Simulation summary

| Crystal | Symmetry | Case | measured | Functional | Remark | Result |
|---|---|---|---|---|---|---|
| A-type europia | P3̄m1 | - | Eu2O3 (Ia-3): formation enthalpy = -1651.4 kJ/mol, or -3.4231 eV/atom (298 K) | SevenNet-0 (machine-learned potential) | - | heat of formation -2.74 eV/atom |
| rutile-type zirconium dioxide (100) | P4₂/mnm | d_slab = 12.3 Å | - | HSE06@PBE | - | ionization potential (IP) 8.75 eV |
| rutile magnesium fluoride (100) | - | d_slab = 9.3 Å | - | GGA-PBEsol | - | surface energy σ 0.77 J m-2 |
| mohite (dicopper tin trisulfide) | - | (010) slab, d_slab = 17.1 Å | - | DFT-LDA | doubtful: it includes the strain energy of another functional's geometry | surface energy σ 0.71 J m-2 |
| tetragonal PdNiAu₂ (110) | P4/mmm | d_slab = 4.1 Å | - | RPBE | doubtful: it includes the strain energy of another functional's geometry | surface energy σ 1.25 J m-2 |
| cubic Cu₃Pt | Pm3̄m | Pd(Cu), 1/24 substitution | - | GGA-PBEsol | - | ΔE_sub 0.21 eV |
| SnSi7 | P-43m | neutral Sn-on-Si antisite (next to 4 Si), 32-atom cell, Sn-rich | - | GGA-PBE | - | formation energy 0.47 eV |
| trigonal HfSTe | P3m1 | - | - | PET-OMAD-S (machine-learned potential) | doubtful: it includes the strain energy of another functional's geometry | heat of formation -1.21 eV/atom |
| Fe5Co | Cmmm | - | - | r2SCAN meta-GGA | - | magnetic moment 2.51 Bohr magnetons per atom |
| Sc4AlN5 | C2/m | - | - | SevenNet-0+D3(BJ) (machine-learned potential) | without LO-TO splitting | maximum zone-center phonon frequency (no LO-TO splitting) 669 cm⁻¹ |
| Ru (ruthenium metal) | - | Oᵢ⁰, 36-atom supercell | - | r2SCAN meta-GGA | - | density of states N(E) averaged over approximately EF ± 0.4 eV 0.808 states/eV per atom |
| rhombohedral ScAlO₃ (scandium aluminate) | R3c | - | ScAlO3 (perovskite, Pnma): shear modulus = 140 GPa (isotropic aggregate value) | GGA-PBEsol | - | hole effective mass (harmonic mean over directions) 1.062 m_e; Voigt–Reuss–Hill shear modulus 103.3 GPa; isotropic Young's modulus in the Voigt–Reuss–Hill (VRH) scheme 262.3 GPa; c11 383.4 GPa; c12 178.1 GPa; c13 99.48 GPa |